Within r²SCAN, Bi2ZnTiO6 (space group Pc) is found to have a formation energy of -1.96 eV/atom.
Within r²SCAN, Ni11GaGe6O24 (space group P-3m1) is found to have a formation energy of -1.50 eV/atom.
Ti5N6 (space group C2/m) was studied in r²SCAN, where its formation energy equals -1.79 eV/atom.
KCuO2 (space group Immm) was studied in r²SCAN+U, where its formation energy equals -1.14 eV/atom.